rhombohedral Mg4Pd2AgAu (space group R-3m, #166)
functional: DFT-r2SCAN
mean Bader charge (Mg): 1.59 e
mean Bader charge (Pd): -1.60 e
mean Bader charge (Ag): -1.26 e
mean Bader charge (Au): -1.91 e

triclinic Sr2CoPdO6 (space group P-1, #2)
functional: r2SCAN+U
mean Bader charge (Sr): 1.65 e
mean Bader charge (Co): 1.69 e
mean Bader charge (Pd): 1.45 e
mean Bader charge (O): -1.07 e

CaIr2Ge2 (space group I4/mmm)
functional: DFT-r2SCAN
mean Bader charge (Ca): 1.44 e
mean Bader charge (Ir): -0.86 e
mean Bader charge (Ge): 0.14 e

trigonal Mn3Nb6O11 (space group P-3m1, #164)
functional: r2SCAN+U
mean Bader charge (Mn): 1.51 e
mean Bader charge (Nb): 1.70 e
mean Bader charge (O): -1.34 e